First-principles data

Task: estimate the PET-OMat-S (machine-learned potential) result for Fe3CoB2 (Fmm2) (+1.6% biaxial strain in the (010) plane).
Answer: elastic strain energy 5.953 meV/atom and mean in-plane stress (negative in compression) 6.519 GPa

Task: estimate the SevenNet-0 (machine-learned potential) result for Co₂CuO₂S₂ (Imma, No. 74) (-0.5% [001] uniaxial strain) (remark: doubtful: it relaxed to a cell whose proportions differ from the given one's by over 8%).
Answer: elastic strain energy 0.050 meV/atom and stress along the uniaxial loading direction (positive for tension) -0.409 GPa

Task: estimate the GGA-PBE result for ordered Mg₀.₅Zn₀.₅Se₀.₂₅Te₀.₇₅ (Pmm2, No. 25) ([001]–[010] shear strain: +3.6%).
Answer: elastic strain energy 2.656 meV/atom and shear stress component 0.785 GPa

Q: What does GFN1-xTB (tight binding) give for wurtzite ClCu (P6₃mc, No. 186) (-1% [11-20] uniaxial strain)?
A: The elastic strain energy is 0.231 meV/atom and the stress along the uniaxial loading direction (positive for tension) is -0.357 GPa.

Q: What does vdW-DF-cx give for t-O₂Zr (-1% equibiaxial strain in (001))?
A: The elastic strain energy is 4.031 meV/atom and the mean in-plane stress (negative in compression) is -5.841 GPa.

Task: estimate the GGA-PBE result for spinel CdGa2O4 (Fd-3m) (-2% uniaxial strain along [110]).
Answer: elastic strain energy 2.599 meV/atom and stress along the uniaxial loading direction (positive for tension) -3.010 GPa

Task: estimate the PET-OMat-S (machine-learned potential) result for Co₂MnPb₂Ru (P-3m1, No. 164) (+1.5% [1-100] uniaxial strain).
Answer: elastic strain energy 1.337 meV/atom and stress along the uniaxial loading direction (positive for tension) 1.767 GPa

Q: What does rigid-ion Morse (force field) give for ordered Sn₀.₅Si₀.₅O₂ (Cmmm, No. 65) ((010) plane strained biaxially by +1.5%, remaining dimensions unchanged)?
A: The elastic strain energy is 9.786 meV/atom and the mean in-plane stress (negative in compression) is 9.987 GPa.